O<sub>3</sub>SrTe (#14), P replacing O (site 3 of 3), on 1 of 24 sublattice sites
functional: r²SCAN
lattice parameter along the a axis: 6.974 angstrom
cell parameter along the b axis: 7.163 angstrom
cell length c: 8.835 angstrom
average distance from the dopant atom to the nearest neighboring atom: 2.402 angstrom
change in cell volume per atom: 4.273 %

Y<sub>9</sub>Zn<sub>2</sub>Ga intermetallic (#65)
functional: AM05
remark: doubtful: it includes the strain energy of another functional's geometry
formation enthalpy: -0.19 eV/atom